Task: estimate the r2SCAN+D3(BJ) result for Be4Si3CN8 (space group C2) (-3.6% uniaxial strain along [001]) (remark: without LO-TO splitting).
Answer: top zone-centre optical mode 1095 1/cm

Task: estimate the DFT (r2SCAN) result for MoRu<sub>2</sub>Zn (space group Fm-3m) (at a pressure of 10 GPa) (remark: without LO-TO splitting).
Answer: top zone-centre optical mode 251 1/cm

Q: What does hybrid DFT (HSE06) give for TiCr5 (space group C2/m) (remark: without LO-TO splitting)?
A: The top zone-centre optical mode is 375 1/cm.

Q: What does DFT (r2SCAN) give for L12 MnPt<sub>3</sub> (+1% isotropic strain within the (111) plane) (remark: without LO-TO splitting)?
A: The top zone-centre optical mode is 207 1/cm.

Q: What does hybrid DFT (HSE06) give for Ni<sub>3</sub>In (space group Pm-3m) (uniaxially strained by +1.2% along [001]) (remark: without LO-TO splitting)?
A: The top zone-centre optical mode is 252 1/cm.

Q: What does r2SCAN+D3(BJ) give for ZrAs<sub>2</sub>O<sub>6</sub>F<sub>2</sub> (space group P-3m1) (lattice fixed to that of ZrP<sub>2</sub>O<sub>6</sub>F<sub>2</sub>) (remark: without LO-TO splitting)?
A: The top zone-centre optical mode is 1084 1/cm.

Q: What does DFT-LDA give for CaLaCdCu (space group F-43m) (remark: without LO-TO splitting)?
A: The top zone-centre optical mode is 173 1/cm.

Q: What does DFT (r2SCAN) give for HfMo2PtS8 (space group C2/m) (remark: without LO-TO splitting)?
A: The top zone-centre optical mode is 351 1/cm.

Task: estimate the PET-OMat-S (machine-learned potential) result for LaY<sub>5</sub>Al<sub>4</sub> (space group P4/mmm) (remark: without LO-TO splitting).
Answer: top zone-centre optical mode 228 1/cm

Experimentally, HfO2 (monoclinic, P21/c) has a highest zone-centre phonon of 774 cm⁻¹ (highest Raman-active mode, Raman spectroscopy).
Task: estimate the DFT (PBEsol) result for cotunnite HfO2 (space group Pnma) (remark: without LO-TO splitting).
Answer: top zone-centre optical mode 690 1/cm

Q: What does DFT-LDA give for PbGe (space group C2/m) (at a pressure of 2 GPa) (remark: without LO-TO splitting)?
A: The top zone-centre optical mode is 267 1/cm.

Q: What does PET-OMAD-S (machine-learned potential) give for GaAl<sub>2</sub>P<sub>2</sub>N (space group Imm2) (remark: without LO-TO splitting)?
A: The top zone-centre optical mode is 518 1/cm.

Q: What does MACE-MPA-0 (machine-learned potential) give for LiHg<sub>2</sub>GaTe<sub>4</sub> (space group I-42m) (remark: without LO-TO splitting)?
A: The top zone-centre optical mode is 267 1/cm.

Task: estimate the hybrid DFT (HSE06) result for MoPt (space group P4/mmm) (remark: without LO-TO splitting).
Answer: top zone-centre optical mode 192 1/cm

Q: What does vdW-DF-cx give for CoI<sub>3</sub> (space group R-3) (at a pressure of 1.5 GPa) (remark: without LO-TO splitting)?
A: The top zone-centre optical mode is 243 1/cm.

Q: What does DFT (PBEsol) give for ScInPbCl<sub>6</sub> (space group P312) (lattice fixed to that of ScInPbBr<sub>6</sub>) (remark: without LO-TO splitting)?
A: The top zone-centre optical mode is 250 1/cm.

Q: What does GAM give for RuAl<sub>2</sub> (space group I4/mmm) (uniaxially strained by -2.25% along [110]) (remark: without LO-TO splitting)?
A: The top zone-centre optical mode is 463 1/cm.

Task: estimate the DFT (PBEsol) result for InGaS<sub>2</sub>Se (space group Cm) (under biaxial strain of +2.25% in the (001) plane, other dimensions fixed) (remark: without LO-TO splitting).
Answer: top zone-centre optical mode 314 1/cm

Task: estimate the DFT (r2SCAN) result for Be<sub>2</sub>CdZn<sub>2</sub>S<sub>5</sub> (space group R3m) (remark: without LO-TO splitting).
Answer: top zone-centre optical mode 632 1/cm

Task: estimate the DFT (PBEsol) result for In2HfCl2Br4 (space group C2/m) (remark: without LO-TO splitting).
Answer: top zone-centre optical mode 297 1/cm

Q: What does hybrid DFT (HSE06) give for Fe7Pd (space group Im-3m) (remark: without LO-TO splitting)?
A: The top zone-centre optical mode is 284 1/cm.

Q: What does DFT (r2SCAN) give for monoclinic PbN3Cl (space group P2_1/m) (remark: without LO-TO splitting)?
A: The top zone-centre optical mode is 2099 1/cm.

Q: What does DFT (r2SCAN) give for CrB-type TaB (remark: without LO-TO splitting)?
A: The top zone-centre optical mode is 606 1/cm.

Task: estimate the DFT (r2SCAN) result for Cu<sub>2</sub>CdSnSTe<sub>3</sub> (space group Cm) (at a pressure of 1.5 GPa) (remark: without LO-TO splitting).
Answer: top zone-centre optical mode 300 1/cm